compound, symmetry, case, functional, remark, result
CAl4F6O, R3m, -, rVV10, -, ΔEf -2.13 eV/atom
PbW3, Pm-3n, (111) plane strained biaxially by +1%, PBEsol, -, reflectance at 589 nm 56.63 %; n(589 nm) 4.673; imaginary refractive index (589 nm) 3.304; n(193 nm) 2.158; imaginary refractive index (193 nm) 2.482
C6H11NSe5, P1, at 6 GPa, r²SCAN+D3(BJ), -, hole conductivity effective mass (directional harmonic mean) 1.667 m0
SnAg2Cl6, R-3, (0001) plane strained biaxially by -3%, mTASK, doubtful, hole conductivity effective mass (directional harmonic mean) 2.398 m0